Simulation summary

Within r²SCAN+rVV10, wurtzite-stannite Cu2CdGeS4 is found to have a shear modulus μ of 29 GPa and an elastic modulus of 78 GPa.